We ran hybrid DFT (HSE06) on CaLaIrO6 (P-31c) and found that its calculated band gap is 0.33 eV. When Sn5Se5S (C2/m) is calculated with r2SCAN+rVV10, the elastic constant (C11) is 83.9 GPa, the elastic constant (C12) is 23.9 GPa, the elastic constant (C13) is 38.7 GPa, the elastic constant (C22) is 123 GPa, the elastic constant (C23) is 21.1 GPa and the elastic constant (C33) is 87.8 GPa.